DFT results

We ran optB88-vdW on a two-dimensional (2D) nanosheet of S2Sb (C2/m) (4 layers) and found that its computed E_g (direct) is 1.067 eV.

When a (010)-oriented surface of CdCu2SSe3Si (Cm) (8.0 Å film) is calculated with HSE06 hybrid DFT, the computed E_g (direct) is 2.272 eV.

We ran HISS on a (010)-oriented surface of AsGa2In2P3 (Cm) (4.0 Å film) and found that its computed E_g (direct) is 2.887 eV.

When a (010)-oriented surface of AsMgPSi (Cc) (16.5 Å film) is calculated with HISS, the computed E_g (direct) is 1.939 eV.